formula, system, theory, remark, result
amorphous phase of In-Ga-Zn-O with 4:1:1 cation stoichiometry, "O atom (bonded to 2 In and 1 Ga; 3.42 Å from the defect) at an O vacancy (charge 0; the missing O was bonded to 2 In and 2 Ga; nearest metals Ga at 1.5 Å, Ga at 1.7 Å, In at 2.3 Å, In at 2.4 Å and Ga at 3.4 Å)", LAK on r2SCAN geometries, such values missed their lab check; a learned potential made the glass; the structure isn't a minimum in HSE06, quadrupole coupling C_Q of ¹⁷O 3.62 MHz
α-cristobalite SiO2(101) slab terminated by 4.9 single Si–OH groups per nm² of surface, "etch step (*O)3SiF + H2S(g) → (*O)2SiF(SH) + *OH (H2S breaking the Si-O back bond), supercell cross-section 1.63 nm²", HSE06-D3(BJ)//r2SCAN+rVV10, -, "calculated gap of the thin slab with its surface states (before the step) 7.76 eV; highest occupied level of the slab (before the step, relative to vacuum) -9.13 eV; lowest unoccupied level of the slab (before the step, relative to vacuum) -1.37 eV; calculated gap of the thin slab with its surface states (at the transition state) 6.08 eV; calculated gap of the thin slab with its surface states (with the products adsorbed) 6.57 eV"
2H-WSe2, "O_Se-P_Se pair, polytype 2H, measured unit-cell dimensions, charge q = -1", r²SCAN, "such values missed their lab check, which had only other elements", initial-state W 4f binding-energy shift from the perfect crystal (mean over 3 atoms 1.8 Å from the defect's centre) -0.35 eV; initial-state Se 3d binding-energy shift from the perfect crystal (mean over 6 atoms 3.5 Å from the defect's centre) -0.34 eV; initial-state Se 3d binding-energy shift from the perfect crystal (mean over 6 atoms 3.8 Å from the defect's centre) -0.44 eV
InGaZnO4 in a low-density amorphous state at 5.24 g/cm³, "O atom (bonded to 2 In and 2 Zn; to 2 In and 1 Zn without the defect; 3.52 Å from the defect) at an O vacancy (charge +2; the missing O was bonded to 3 In and 1 Zn; nearest metals In at 2.4 Å, In at 2.6 Å, Zn at 2.8 Å, In at 3.2 Å and Zn at 3.3 Å)", LAK on r2SCAN geometries, such values missed their lab check; a learned potential made the glass; includes a lasting rearrangement of the glass, quadrupole coupling C_Q of ¹⁷O -1.82 MHz